Calculated properties

GaCrSe3 [Pnma]; r²SCAN; heat of formation -0.80 eV per atom
Cs2LaInI6 [Fm-3m]; HSEsol; heat of formation -1.43 eV per atom
Li5SiN3 [C222_1]; PBE; net magnetic moment μ 0.00 μB per atom
Hf9Zr4Fe23 [Amm2]; r²SCAN; net magnetic moment μ 1.16 μB per atom